Calculated properties

- amorphous In-Ga oxide (In:Ga = 1:1), Ga atom (neighbours O at 1.82, 1.84 and 1.89 Å; H at 1.58 Å; nearest metal Ga at 2.98 Å; 1.58 Å from the defect) at an O vacancy holding two H (charge +2; as one H on metal and a hydroxyl; the missing O was bonded to 2 In and 1 Ga; nearest metals Ga at 1.8 Å, In at 2.3 Å, In at 2.9 Å, In at 3.7 Å and Ga at 3.7 Å): LAK ΔSCF on r2SCAN geometries (remark: not checked against measurements; a learned potential made the glass; without the cell's charged background, about 0.2 eV higher per unit of positive charge) Ga 2p BE shift vs. mean Ga BE of the defect-free film 0.13 eV
- initially bare Si(100), with buckled dimers (p(2×2)), after adding 13.5 F per nm², one impact of a neutral 25 eV H atom, incident along the normal, aimed at a point 0.1 Å from the highest Si atom, on a line that passes 1.30 Å from F 0.8 Å above the top and 1.50 Å from F 0.6 Å above the top, slab at 0 K, depths below the host's highest atom, negative above it: r2SCAN molecular dynamics (remark: the pseudopotentials make the closest collision's repulsion too low; one trajectory, not a mean) potential energy change at 0.1 fs -0.02 eV, potential energy change at 1 fs 0.01 eV, potential energy change at 2 fs 0.29 eV, potential energy change at 2.9 fs 1.55 eV, potential energy change at 4 fs 15.80 eV, potential energy change at 4.5 fs 24.22 eV
- diamond (carbon), pair made of a substitutional magnesium impurity and a substitutional oxygen impurity (Mg(C)–O(C)), charge +2, spin 1, about C3v symmetry, nucleus: C with 4 C at 1.53 to 1.55 Å, 2.33 Å from the atom with the most spin, mean of 6 alike: PBEsol on HSE06 geometries ¹³C Fermi contact term a 9.07 MHz, dipolar part of the ¹³C hyperfine interaction, (A∥ − A_iso)/2 2.43 MHz, Voronoi spin population of the atom 0.036 electrons
- Pca2₁ HfO2 with 12.5% Ce on the cation sites, (001) film at 0% biaxial strain, one quasi-random Hf28Ce4O64 cell, uniform polarization reversal with the polar and spacer layers swapping roles: PBEsol (remark: the same calculation in r2SCAN+rVV10 missed its lab check; real films switch at far lower fields) forward-switching intrinsic E_c, from the steepest gradient of the energy–polarization path 13.2 MV/cm, intrinsic coercive field for backward switching, from the steepest slope of the energy path 12.3 MV/cm
- reaction Ru(chd)(CO)3* → Ru(CO)3* + chd* on Al-terminated RuAl(100) precovered with 22.3 Ru per nm², 1.61 nm² cell, chd: 1,3-cyclohexadiene: optB88-vdW//rev-vdW-DF2 (remark: the same calculation in rev-vdW-DF2 missed its lab check on clean surfaces' barriers; the barrier may be too high, as the path starts above the reactants' lowest state; the program warned about an electronic state; the search may have missed a lower arrangement of the layer) E_TS − E(gas-phase reactant) -4.77 eV
- amorphous SiO2 with 1.4 free OH per nm², ligand transfer O* + SOF2 → O-SOF* + F*, which hands F to a top Si atom (originally bonded to 4 O), 1.45 nm² cell: transition-state theory on r2SCAN+rVV10 (remark: not checked against measurements; one patch of a glass that a learned potential made; the site is in a strained three-membered ring; the surface is metastable, as it has a lower form) log10(rate/s⁻¹) per free site, from the gas at 1 Torr and 150 °C -9.5, log10(rate/s⁻¹) per free site, from the gas at 1 Torr and 250 °C -7.6, log10(rate/s⁻¹) per free site, from the gas at 1 Torr and 350 °C -6.2, lg(k/s⁻¹) at 150 °C, reactant already adsorbed -3.3, lg(k/s⁻¹) at 250 °C, reactant already adsorbed -0.4, lg(k/s⁻¹) at 350 °C, reactant already adsorbed 1.5
- Mg3CdTe4 (space group P-43m), vanadium (V, which isn't a vacancy) on Cd's site, an ordered alloy, in the growth that favours it most, with chemical potentials relative to the elements of -0.25 eV for V and 0 eV for Cd: r2SCAN+rVV10 with HSE06 band edges (remark: not checked against measurements) E_f(q = +2, E_F = E_VBM) 0.34 eV, E_f(q = +1, E_F = E_VBM) -0.01 eV, E_f(q = 0, E_F = E_VBM) 1.19 eV, E_f(q = -1, E_F = E_VBM) 4.03 eV, defect formation enthalpy with the Fermi energy at midgap 1.19 eV
- bare Co(0001) surface, N atom (in C6H18N3Ti; bonded to 2 C and Ti; one of 2 alike) of the adsorbed product of the step Ti(NMe2)4 → Ti(NMe2)3* + NMe2*, coverage 1.19 per nm²: r2SCAN ΔSCF on r2SCAN+rVV10 geometries (remark: its lab check passed, but had no case like this; the product may have lower forms; the hole is probably overscreened in this small cell) N 1s core-level binding energy relative to E_F (calibrated against one experimental peak) 397.85 eV
- W diffusion along the Σ9 (114)[1-10] symmetric tilt grain boundary in bcc Mo: RPBE (remark: the same calculation in r2SCAN missed its lab check) excess energy of W on a substitutional site over the most favorable W configuration there 0.00 eV, energy of the W_Mo–V_Mo pair relative to the most stable W state there 1.57 eV, relative energy of the W interstitial or interstitialcy, referenced to the most stable W state there 1.49 eV
- cubic boron nitride, boron monovacancy (V(B)), net spin 2 μB at charge +1 and 3 μB at charge 0, in a metastable form at charge +1: DD-r2SCAN (remark: may be a broken-symmetry spin state; such values missed their lab check) vertical transition energy for radiative electron capture, initial charge state +1 5.62 eV, vertical absorption energy for exciting an electron from the defect at charge 0 to the conduction band 6.35 eV, vertical photoluminescence energy for hole capture at charge 0 0.33 eV, vertical photoionisation energy for hole release from charge state +1 1.06 eV
- InGaZnO4 quenched into the amorphous state at 3 K ps⁻¹, Ga atom (neighbours O at 1.82, 1.84, 1.88 and 1.89 Å; nearest metal Zn at 3.11 Å; 2.24 Å from the defect) at interstitial H (charge +1; as a hydroxyl; nearest metals Ga at 2.2 Å, Zn at 2.4 Å, Zn at 2.4 Å, Zn at 2.5 Å and In at 2.7 Å): r2SCAN (remark: such values missed their lab check; a learned potential made the glass) ⁷¹Ga quadrupolar coupling constant C_Q 16.2 MHz, electric-field-gradient (EFG) asymmetry η 0.40
- amorphous Ga-Zn-O with Ga:Zn = 1:2, O atom (bonded to 4 Zn; 2.98 Å from the defect) at an O vacancy holding one H (charge -1; as H on metal; the missing O was bonded to 1 Ga and 3 Zn; nearest metals Zn at 1.3 Å, Ga at 1.7 Å, Zn at 2.0 Å, Zn at 2.1 Å and Zn at 3.2 Å): r2SCAN (remark: not checked against measurements; a learned potential made the glass; it may ionize in a larger cell; metals trap two of the electrons, and in HSE06 such forms are almost never as stable as charge +1; without the cell's charged background, about 0.2 eV higher per unit of positive charge; with the core hole its sign may differ) O 1s XPS binding energy shift (initial-state approximation) referenced to the mean of all O sites in the defect-free film -0.10 eV, defect-induced initial-state shift in the O 1s binding energy of the same atom 0.07 eV
- CH2C(C)OH* → CHC(C)OH* + H* on Ir(100): harmonic transition-state theory on rev-vdW-DF2 (remark: this method missed its lab check on barriers) log10 of the forward rate coefficient in s⁻¹ at 200 °C 8.1, log10 of the forward rate coefficient in s⁻¹ at 300 °C 8.9, log10 of the forward rate coefficient in s⁻¹ at 400 °C 9.5, 300 °C reverse rate constant per site at unit coverages, log10(k/s⁻¹) 5.7
- reaction Ru(acac)2(CO)2* + H* → Ru(acac)(CO)2* + Hacac* on Ru(10-11), Hacac: acetylacetone (enol), acac: acetylacetonate: r2SCAN+rVV10//rev-vdW-DF2 (remark: this method puts whole depositions too far uphill) reaction energy E_rxn, non-interacting separate adsorbates -0.21 eV
- adsorbed RhCp on the Rh(100) surface, 1.16 nm² cell: rev-vdW-DF2 (remark: not checked against measurements; at best metastable in rev-vdW-DF2; lies above a mixture of thinner and denser layers in rev-vdW-DF2) adlayer formation energy per adsorbate at 4.3/nm², with bulk Rh, gaseous CH4 and gaseous H2 as reference states 5.11 eV
- BiSbTe3 (space group P2/m, #10), zirconium substituting for antimony (Zr(Sb)), an ordered alloy, in the growth that favours it most, with chemical potentials relative to the elements of -2.74 eV for Zr and 0 eV for Sb: r2SCAN+rVV10 with HSE06 band edges + a hydrogenic model with r2SCAN's band mass (remark: an unsure finite-size correction; not checked against measurements) E_f(q = 0, E_F = E_VBM) 0.79 eV
- β-Si3N4(0001) with Cl and NH coverages of 6.0 and 6.0 nm⁻², etch step (*N)2(*NH)SiCl + HF(g) + H2O(g) → (*N)2(*NH)SiF + HCl(g) + H2O(g) (HF replacing Cl, with H2O as the proton's relay), 1.50 nm² cell: HSE06-D3(BJ)//r2SCAN+rVV10 with a CCSD(T) cluster correction (remark: not checked against measurements) total adsorption energy of the two co-adsorbed reactants (negative for exothermic adsorption) -0.55 eV, ΔE_rxn with reactants and products at infinite separation -0.56 eV, adsorbed product complex energy with respect to the isolated reactants -1.13 eV, E_des (both gaseous products together) 0.57 eV
- NF3 on chlorinated monoclinic HfO2(-111) with 2.3 terminal and 6.9 bridging Cl per nm², coverage 0.76 per nm², intact: r2SCAN+rVV10 (remark: not checked against measurements) energy of adsorption, negative when adsorption is favorable -0.22 eV
- SrTiO3 (perovskite, 8 f.u. cell, 1 Ba in place of Sr, 1 Hf in place of Ti), one quasi-random cell, stress-free, space group R3, pseudocubic axes a ≤ b ≤ c: LDA (remark: not checked against measurements; the cell is polar, so this may be a frozen ferroelectric's response; omits the quantum motion that keeps real SrTiO3 non-polar; includes local shifts around the defects) P_ion (formal charges) 13.8 μC/cm2
- amorphous In-Ga-O with In:Ga = 3:1, O atom (bonded to 3 In; 3.32 Å from the defect) at interstitial H (charge +1; as a hydroxyl; nearest metals In at 2.6 Å, In at 2.6 Å, In at 2.6 Å, In at 2.8 Å and In at 3.2 Å): LAK on r2SCAN geometries (remark: such values missed their lab check; a learned potential made the glass; includes a lasting rearrangement of the glass) ¹⁷O C_Q 5.71 MHz
- a-In2O3, reaction In-O + NH3 → In-NH2 + H-O of one molecule with one In-O bond, at one 2.21 Å bond picked for a low transition state, with the attacked In bonded to 5 O, and the leaving O to 4 In at angles of 86°, 94° and 146° to the bond: PBE0-D3(BJ) on r2SCAN+rVV10 geometries (remark: a learned potential made the glass) calculated Γ-point band gap of the cell before the molecule is introduced 2.75 eV, calculated Γ-point band gap of the supercell in the pre-reaction complex 2.85 eV, calculated gamma-point energy gap of the simulation cell at the TS geometry 2.48 eV, calculated Γ-point electronic gap of the cell in the reaction's final state 2.72 eV
- WO(C2H5)Cl3* → WO(C2H4)Cl3* + H* on W(110): r2SCAN+rVV10//rev-vdW-DF2 (remark: this method puts whole depositions too far uphill) reaction energy E_rxn, non-interacting separate adsorbates -1.02 eV
- Zn2SnO4 (P4122) with 3.12% of the O sites occupied by F (1.5×10²¹ cm⁻³), periodic array of neutral dopants, site beside 3 Zn and 1 Sn, at the undoped r2SCAN lattice, site symmetry 1, no spin-orbit coupling: r2SCAN (remark: not checked against measurements; another form is close in energy, and other methods may prefer it) dopant-induced VB edge shift (host-core reference) -0.047 eV, unfolded spectral weight of the valence band maximum 93 %, F share of the VB edge 0.1 %, doping-induced conduction band edge shift (aligned at the host cores) -0.122 eV, conduction-band-edge spectral weight after doping 99 %, atom-projected weight of F at the conduction band edge E_C 0.8 %
- amorphous In-Zn-O with In:Zn = 1:3, Zn atom (bonded to 4 O; 3.29 Å from the defect) at an O vacancy holding one H (charge +1; as H on metal; the missing O was bonded to 1 In and 3 Zn; nearest metals Zn at 2.0 Å, Zn at 2.1 Å, In at 2.4 Å, Zn at 2.8 Å and Zn at 3.4 Å): HSE06 on r2SCAN geometries (remark: such values missed their lab check; a learned potential made the glass) QCC C_Q for Zn-67 15.8 MHz
- reaction Hf(CH3)Cp2* → HfCp2* + CH3* on Hf/N-terminated HfN(100): harmonic transition-state theory on RPBE//rev-vdW-DF2 (remark: the saddle has no imaginary mode on a rigid slab) log10 of the forward rate coefficient in s⁻¹ at 200 °C 9.2, log10 of the forward rate coefficient in s⁻¹ at 300 °C 9.9, log10 of the forward rate coefficient in s⁻¹ at 400 °C 10.3, 300 °C reverse rate constant per site at unit coverages, log10(k/s⁻¹) 3.3
- 4H-silicon carbide (space group P63mc, #186), interstitial molybdenum atom (Mo(i)), 4H polytype, charge +3, spin 3/2, about C3v symmetry, nucleus: Mo with 6 C at 2.11 to 2.32 Å and 6 Si at 2.27 to 2.56 Å, part of the defect and with the most spin: PBEsol on HSE06 geometries (remark: transition-metal guests' couplings missed their lab check; the ground state is unsure; the orbital term is left out, and may be large) A_iso(⁹⁵Mo) 30.5 MHz, molybdenum-95 axial hyperfine coupling b (A∥ = a + 2b) -1.71 MHz
- pristine C54 TiSi2(001), surface Si atom (bonded to Si and 4 Ti, and to B of the adsorbate; 0.2 Å below the adsorbate-free surface's top heavy atom) beside intact adsorbed BMe3, coverage 0.64 per nm²: PBEsol ΔSCF on r2SCAN+rVV10 geometries (remark: its lab check passed, but had no case like this; the thin slab distorts; the surface is metastable, as it has a lower form; a bond of the surface opens) Si 2p3/2 core-level binding energy relative to E_F (calibrated against one experimental peak) 99.05 eV, ΔBE(Si 2p3/2) vs. the substrate peak -0.11 eV
- Ta2AlC (space group P63/mmc), F migration by the interstitial mechanism: PBEsol on rescaled r2SCAN geometries (remark: not checked against measurements) E_m (3D diffusion, without ZPE) 8.09 eV, ZPE-corrected 3D migration barrier (ZPE from r2SCAN) 8.12 eV
- β-gallium(III) oxide, pair made of beryllium substituting for gallium and chlorine substituting for oxygen (Be(Ga)–Cl(O)), charge +2, at a 4-fold site of Ga and a 3-fold site of O, C1 symmetry: HSE06 at r2SCAN's lattice (remark: the ground state's spin is unsure) interatomic distance d_Be–O from the defect Be, averaged over 3 adjacent O atoms 1.594 Å, Cl–O bond length at the defect 1.656 Å
- ZrO2 (polar orthorhombic Pca2₁) doped with In on 6.25% of the cation sublattice and charge-balanced by vacancies on 1.56% of O sites, (001) film at 0% biaxial strain, one quasi-random Zr30In2O63 cell, uniform polarization reversal with the polar and spacer layers swapping roles: r2SCAN+rVV10 (remark: not checked against measurements) switching barrier E_b 36.2 meV per formula unit, total energy change on polarization reversal with the dopant configuration frozen 9.4 meV per formula unit, spontaneous polarization P_s (half the switched charge along c) 49.7 μC/cm2
- wurtzite zinc(II) oxide (space group P63mc, #186), pair made of silver substituting for zinc and aluminum substituting for zinc (Ag(Zn)–Al(Zn)), charge +1, C1 symmetry, local vibrational mode: the 5th highest of 8, in a phonon gap: r2SCAN (remark: its lab check passed, but had no case like this) wave number within the harmonic approximation 343 cm^-1
- zinc-blende InP (space group F-43m), Si on In's site next to a vacancy of In, charge -1, C1 symmetry, local vibrational mode: the 6th highest of 7, in a phonon gap: r2SCAN (remark: its lab check passed, but had no case like this; a nearby empty level may soften the modes too much) harmonic vibrational frequency shift on substituting ³⁰Si for the defect's ²⁸Si -2.1 cm^-1